Within the Bethe-Salpeter equation (on r2SCAN's bands), YSeF (yttrium fluoroselenide) [Pnma] is found to have a BSE-calculated electron–hole binding energy of the lowest-lying spin-singlet exciton of 0.519 eV, an E(first bright exciton) − E(S1) of 0.000 meV, a total oscillator strength of the first bright excitonic transition of 0.66 per nm³ and a singlet–triplet exchange splitting of the lowest exciton of 127.1 meV.

Within rev-vdW-DF2, Pb3I4Br2 [R-3m] is found to have an energy gain from the polar distortion of 0.0 meV/atom and a ferroelectric switching barrier of 0.0 meV/atom.